Calculated properties

WVN (P3m1, no. 156) by HSE06 -> Debye temperature ΘD from the average sound velocity 499.7 K
LiBiTi2O6 (Pmm2, no. 25) by PBEsol -> Debye temperature ΘD from the average sound velocity 355.1 K
HfPtSi (P-62m, no. 189) by r2SCAN -> Debye temperature ΘD from the average sound velocity 329.0 K
Ga5PAs4 (Imm2, no. 44) by GFN1-xTB (tight binding) -> Debye temperature ΘD from the average sound velocity 293.3 K
Mn2GeSe4 (Cmmm, no. 65) by HSE06 (remark: not the ground state) -> Debye temperature ΘD from the average sound velocity 286.0 K
Sc2NiTl (P4/mmm, no. 123) by HSE06 -> Debye temperature ΘD from the average sound velocity 289.4 K
HgSnSe (P3m1) by HSE06 -> Debye temperature ΘD from the average sound velocity 94.50 K
In2GaP2As (Cm, no. 8) by PET-OMat-S (machine-learned potential) -> Debye temperature ΘD from the average sound velocity 295.3 K
VRuCo2 (P4/mmm) by HSE06 -> Debye temperature ΘD from the average sound velocity 595.5 K
Zr3VC4 (Cmmm, no. 65) by PBEsol -> Debye temperature ΘD from the average sound velocity 749.5 K
BaAl2S2Se2 (Cccm) by HSE12s -> Debye temperature ΘD from the average sound velocity 251.6 K
TaNb2Mo3 (Cmmm, no. 65) by PBEsol -> Debye temperature ΘD from the average sound velocity 370.8 K
K2SbO3F (I4mm, no. 107) by PBEsol -> Debye temperature ΘD from the average sound velocity 403.6 K
Sr4Sb2O (I4mm, no. 107) by r2SCAN -> Debye temperature ΘD from the average sound velocity 257.6 K
Ti3Ir2ZnGa2Al (Amm2, no. 38) by PBEsol -> Debye temperature ΘD from the average sound velocity 400.4 K
Mg2HgZnS4 (P-4m2, no. 115) by PBEsol -> Debye temperature ΘD from the average sound velocity 260.1 K
MgTaIr2 (P4/mmm, no. 123) by PBEsol -> Debye temperature ΘD from the average sound velocity 314.1 K
NaSr2LiCl6 (R3, no. 146) by PBEsol -> Debye temperature ΘD from the average sound velocity 211.4 K
TiTa2C2 (Immm) by HSE06 -> Debye temperature ΘD from the average sound velocity 472.3 K
BaZrAs2O8 (P-3m1, no. 164) by PBEsol -> Debye temperature ΘD from the average sound velocity 368.3 K
Sn5Ge4Si (Imm2, no. 44) by PET-MAD-S 1.6 (machine-learned potential) -> Debye temperature ΘD from the average sound velocity 240.9 K
Cu2HgSiS4 (I-42m, no. 121) by PBEsol -> Debye temperature ΘD from the average sound velocity 299.0 K
NbVB4 (Pmma, no. 51), 2/2 superlattice by PBEsol -> Debye temperature ΘD from the average sound velocity 988.1 K
Cs2CaI2Cl2 (I4/mmm, no. 139) by vdW-DF3-opt2 -> Debye temperature ΘD from the average sound velocity 121.7 K